Computed values

Rh3Te4 [R-3m] | r²SCAN+rVV10 | enthalpy of formation: -0.38 eV per atom
Mn2Rh3Ge [Immm] | r²SCAN+rVV10 | enthalpy of formation: -0.58 eV per atom
LiHF2 [P3221] | hybrid DFT (HSE06) | enthalpy of formation: -2.39 eV per atom [measured: LiHF2 (R-3m): formation enthalpy -945.3 kJ/mol, or -2.449 eV/atom (298 K)]
Ca2Al2(B2O5)(BO3)2 [P-1] | DFT (r2SCAN) | enthalpy of formation: -3.01 eV per atom